First-principles data

DFT (r2SCAN) gives cubic ScPdAs [F-43m] a formation energy of -1.15 eV/atom.
DFT (PBEsol) predicts that rhombohedral TiVMo<sub>2</sub>O<sub>6</sub> [R3] (remark: doubtful: it relaxed to a cell whose proportions differ from the given one's by over 8%) has a formation energy of -2.14 eV/atom.
DFT-LDA predicts that trigonal Y<sub>3</sub>ScC<sub>2</sub>S<sub>2</sub> [P3m1] (remark: doubtful: it includes the strain energy of another functional's geometry) has a formation energy of -1.39 eV/atom.
hybrid DFT (HSE06) predicts that orthorhombic ordered BeSe<sub>0.5</sub>S<sub>0.5</sub> [Cmmm] has a formation energy of -1.00 eV/atom.